Calculated properties

The (010) surface of ordered Hf0.5Zr0.5N (space group C2/m, #12) (film thickness 8.0 Å) was studied in PBEsol, where its density of electronic states g(E) within roughly 0.2 eV on either side of the Fermi level equals 0.563 states/eV per atom.

Lu4IrCuZn2 (space group R-3m, #166) was studied in r2SCAN+D3(BJ) (remark: doubtful), where its density of electronic states g(E) within roughly 0.2 eV on either side of the Fermi level equals 0.382 states/eV per atom.

CoPdSi2 (space group P21, #4) was studied in r²SCAN, where its density of electronic states g(E) within roughly 0.2 eV on either side of the Fermi level equals 0.415 states/eV per atom.

Within vdW-DF, the (11-20) surface of NiHI (space group P63/mmc, #194) (film thickness 8.8 Å) is found to have a density of electronic states g(E) within roughly 0.2 eV on either side of the Fermi level of 0.720 states/eV per atom.

Li2Mg (space group Cmcm, #63) was studied in PBEsol, where its density of electronic states g(E) within roughly 0.2 eV on either side of the Fermi level equals 0.489 states/eV per atom.

Within r²SCAN, the (11-20) surface of rhombohedral Sb (space group R-3m) (8.7 Å film) (remark: doubtful) is found to have a density of electronic states g(E) within roughly 0.2 eV on either side of the Fermi level of 0.148 states/eV per atom.

Within PBEsol, the (110) surface of WMoN (space group I41md, #109) (film thickness 7.5 Å) is found to have a density of electronic states g(E) within roughly 0.2 eV on either side of the Fermi level of 0.581 states/eV per atom.

The (100) surface of Ba2PdO3 (space group Immm, #71) (film thickness 9.7 Å) was studied in r²SCAN, where its density of electronic states g(E) within roughly 0.2 eV on either side of the Fermi level equals 0.264 states/eV per atom.